## Si in Fd-3m, recoiling Si atom, bonded to 4 Si, 144-atom cell at 0 K, kicked along [0.72 1 0.27], 24° from pointing at a bonded neighbour, on a line that passes 1.0 Å from the Si atom 2.1 Å ahead
r2SCAN molecular dynamics results
remark: not checked against measurements; may be too low, as the damage wasn't relaxed
threshold displacement energy for any permanent damage: 19.7 eV
minimum recoil energy to create a vacancy–interstitial pair of either the recoiling atom or another atom: 19.7 eV

## silicon nitride (Si3N4), recoiling N atom, 182-atom β-Si3N4 cell at 0 K, struck atom outside the threefold axes with 3 bonds to Si, momentum directed along [-0.03 -0.1 0.13 1], 60° from the direction of a bonded neighbour, Si atom at forward distance 3.4 Å and lateral offset 0.3 Å
r2SCAN molecular dynamics results
remark: not checked against measurements
threshold displacement energy for any permanent damage: 53.8 eV
minimum recoil energy to create a vacancy–interstitial pair of either the recoiling atom or another atom: 53.8 eV

## ordered Si0.5Ge0.5 in F-43m, recoiling Ge atom, PKA coordinated by 4 Si, 144-atom supercell, 0 K, recoil direction [0.17 -1 0.01], 48° from the direction to a bonded neighbor, impact parameter 1.6 Å with the Si atom 4.3 Å ahead
r2SCAN molecular dynamics results
remark: not checked against measurements
threshold displacement energy for any permanent damage: 18.0 eV
minimum recoil energy to create a vacancy–interstitial pair of either the recoiling atom or another atom: 18.0 eV

## gallium arsenide (GaAs) in F-43m, recoiling As atom, primary knock-on atom with 4 bonds to gallium, 0 K simulation cell of 144 atoms, launched roughly 3° off [111] and 68° from head-on toward a bonded neighbor, launch line passing 2.1 Å from the gallium atom 4.2 Å ahead
r2SCAN molecular dynamics results
remark: not checked against measurements
threshold displacement energy for any permanent damage: 11.4 eV
minimum recoil energy to create a vacancy–interstitial pair of either the recoiling atom or another atom: 11.4 eV